Simulation summary

Within RPBE//rev-vdW-DF2, the reaction Al(N(CH3)2)2(iPr-amd)* → Al(N(CH3)2)(iPr-amd)* + N(CH3)2* on Al/Cu-terminated θ-CuAl2(101) (iPr-amd: N,N'-diisopropylacetamidinate) (remark: the reactant is unbound in this method, so this means little) is found to have a forward activation barrier from the adsorbed reactant of 0.28 eV.
a shorted capacitor of polar (Pca21) ZrO2 (001) between Mo(110) electrodes (8 cation planes thick, bcc Mo strained to fit the film, abrupt single-domain model, polarization counted from cubic fluorite, with 1/2 O removed for each outermost cation at its top interface, polarized toward the top interface) was studied in r2SCAN+rVV10 (remark: not checked against measurements), where its Φn(top interface) − Φn(stoichiometric top interface) equals -0.35 eV.